DFT results

TiZrPb2O6 (R3m), chromium interstitial, under the most favourable growth conditions for the dopant, Δμ_Cr = -2.4 eV relative to the elemental phase by r2SCAN with HSE06 band edges (remark: a lower state may be missing; an unsure finite-size correction; not checked against measurements) => defect formation energy at the valence band maximum (q = +6) -5.66 eV
Si, substitutional platinum dopant, under the most favourable growth conditions for the dopant, Δμ_Pt = -1.38 eV and Δμ_Si = 0 eV relative to the elemental phases by r2SCAN with HSE06 band edges (remark: not converged with the cell's size; not checked against measurements) => defect formation energy at the valence band maximum (q = 0) 1.77 eV, midgap formation energy 1.77 eV
wurtzite CdS (P6_3mc), boron replacing sulfur, under the most favourable growth conditions for the dopant, Δμ_B = -0.11 eV and Δμ_S = -1.57 eV relative to the elemental phases by r2SCAN+rVV10 with HSE06 band edges (remark: not checked against measurements) => defect formation energy at the valence band maximum (q = +3) 0.96 eV, defect formation energy at the valence band maximum (q = +2) 1.83 eV, defect formation energy at the valence band maximum (q = +1) 2.53 eV, defect formation energy at the valence band maximum (q = 0) 4.56 eV, defect formation energy at the valence band maximum (q = -1) 6.09 eV, defect formation energy at the valence band maximum (q = -2) 8.43 eV
Aurivillius-phase SrBi2Ta2O9 (Cmc21), Zn on Ta's site, in the growth that favours it most, with chemical potentials relative to the elements of -2.18 eV for Zn and -8.93 eV for Ta by r2SCAN with HSE06 band edges (remark: not checked against measurements) => defect formation energy at the valence band maximum (q = +3) 1.91 eV, defect formation energy at the valence band maximum (q = +2) 1.87 eV, defect formation energy at the valence band maximum (q = +1) 2.70 eV, defect formation energy at the valence band maximum (q = 0) 3.60 eV, defect formation energy at the valence band maximum (q = -3) 7.21 eV, midgap formation energy 1.56 eV